{"compound": "Ta2Li", "space_group": "P2_1/m", "system": "at 5 GPa", "method": "r2SCAN", "longest Li–neighbour distance in the first coordination sphere [Å]": 3.400, "relative change in volume ΔV/V_0 [%]": -6.561}
{"compound": "RbLiCd3O4", "space_group": "Cm", "system": "[010] axis strained uniaxially by +0.5%", "method": "HSE06", "longest Li–neighbour distance in the first coordination sphere [Å]": 2.113, "avg. transverse strain ε_T [%]": -0.169}
{"compound": "Li2Ga2Se3Te", "space_group": "C2", "system": "biaxial ε_∥ = -1%, (010) plane", "method": "r2SCAN", "longest Li–neighbour distance in the first coordination sphere [Å]": 2.736, "strain perpendicular to the (010) plane [%]": 1.038}
{"compound": "LiO8", "space_group": "Cm", "system": "at 6 GPa", "method": "r2SCAN", "longest Li–neighbour distance in the first coordination sphere [Å]": 2.117, "relative change in volume ΔV/V_0 [%]": -11.96}
{"compound": "Li2AlGaI8", "space_group": "C2", "system": "[001] axis strained uniaxially by +0.75%", "method": "r2SCAN", "longest Li–neighbour distance in the first coordination sphere [Å]": 2.794, "avg. transverse strain ε_T [%]": -0.172}